DFT results

compound; space group; system; method; mean-field Curie temperature by the force theorem [K]
LiMn3Fe2S6; C2; transition: Curie; PBE force theorem, mean field; 943
Cr2SbAsO6; R3; transition: Curie; PBE force theorem, mean field; 575
MoCrSr2O6; Fm-3m; transition: Curie; PBE force theorem, mean field; 644